Simulation summary

r²SCAN predicts that Cs3Ta3O12B2 [P31m, No. 157] has a static dielectric constant of 18. PBEsol gives AlCoH6 [R-3, No. 148] a computed band gap of 1.3 eV. HSE06 gives KN3 (potassium azide) [R-3m, No. 166] a computed band gap of 5.5 eV. r²SCAN gives AuPdRb3O4 [Cmcm, No. 63] a formation energy of -1.1 eV per atom.